crystal, space group, case, theory, remark, result
orthorhombic Y4C5, #55, "Zr substituting for Y (Zr(Y)) (5-fold site), substituted fraction x = 1/16", hybrid DFT (HSE06), "doubtful: the cells may differ in a second way, such as a distortion that only some of them made, so their differences needn't come from the stated change", electronic density of states near the Fermi level (within about 0.4 eV) 0.220 states/eV per atom
hexagonal GaMnMg14, #187, "neutral N in an interstitial position (N(i)), periodic cell with 48 atoms", DFT (r2SCAN), -, electronic density of states near the Fermi level (within about 0.4 eV) 0.378 states/eV per atom; spin polarization ratio near the Fermi energy -13.69 %; maximum local spin moment 4.381 μB
rhombohedral TiWHf2C4, #160, "neutral Ti-on-W antisite defect (Ti(W)), periodic cell with 32 atoms", BLYP, -, electronic density of states near the Fermi level (within about 0.4 eV) 0.239 states/eV per atom
Cr2GaC MAX phase, P63/mmc, "B substituting for C, 12.5% B", DFT (r2SCAN), -, electronic density of states near the Fermi level (within about 0.4 eV) 0.784 states/eV per atom
orthorhombic Rh5Mo3, #38, "neutral Rh vacancy (V(Rh)) (site 1 of 3), periodic cell with 32 atoms", OFR2, -, electronic density of states near the Fermi level (within about 0.4 eV) 0.842 states/eV per atom
ZnIn5Te8, C2, "neutral In vacancy (site 1 of 4), 28-atom cell", DFT (r2SCAN), -, electronic density of states near the Fermi level (within about 0.4 eV) 0.282 states/eV per atom
cubic CuBe3S4, #215, -, GAM, -, electronic density of states near the Fermi level (within about 0.4 eV) 0.569 states/eV per atom; shear modulus (VRH average) 27.51 GPa; E_VRH 74.15 GPa; ω_max(Γ) of the simulation cell 532.3 cm^-1; mixing enthalpy with respect to F-43m BeS and F-43m CuS 75.02 meV atom⁻¹; Poisson's ratio (Voigt–Reuss–Hill average) 0.348
La6SiP2Se3, C2/m, "neutral H interstitial, 36-atom cell", r2SCAN+rVV10, -, electronic density of states near the Fermi level (within about 0.4 eV) 0.341 states/eV per atom
tetragonal Al5NiSc, #123, -, MS-PBEl, -, electronic density of states near the Fermi level (within about 0.4 eV) 0.306 states/eV per atom
cubic CaLi2Ge, #225, -, DFT (PBEsol), -, electronic density of states near the Fermi level (within about 0.4 eV) 0.119 states/eV per atom
auricupride (Cu3Au), -, "Si substituting for Au (Si(Au)), substituted fraction x = 1/8", DFT (r2SCAN), -, electronic density of states near the Fermi level (within about 0.4 eV) 0.287 states/eV per atom
MnFeCoNi, I-4m2, -, DFT (r2SCAN), -, electronic density of states near the Fermi level (within about 0.4 eV) 0.958 states/eV per atom; spin polarization ratio near the Fermi energy -42.29 %; maximum local spin moment 3.272 μB
orthorhombic Ti3O4, #69, -, v2-sregTM, -, electronic density of states near the Fermi level (within about 0.4 eV) 0.383 states/eV per atom
tetragonal NiPtFe3Mn3, #99, -, DFT (PBEsol), doubtful, electronic density of states near the Fermi level (within about 0.4 eV) 1.234 states/eV per atom; spin polarization ratio near the Fermi energy -1.31 %; maximum local spin moment 2.086 μB
trigonal Ti6N2O, #162, -, vdW-DF, -, electronic density of states near the Fermi level (within about 0.4 eV) 0.742 states/eV per atom
cubic AgZr3, #223, "Pd substituting for Ag (Pd(Ag)), with 25% palladium", hybrid DFT (HSE06), -, electronic density of states near the Fermi level (within about 0.4 eV) 0.837 states/eV per atom